Within PET-OMat-S (machine-learned potential), C1 Hf1 N1 V1 (space group P4/mmm) is found to have a shear modulus (Hill average) of 176.5 GPa, a Young's modulus (Hill average) of 429.8 GPa, an elastic constant C11 of 441.4 GPa, an elastic constant C12 of 164.7 GPa, an elastic constant C13 of 104.7 GPa and an elastic constant C33 of 667.8 GPa.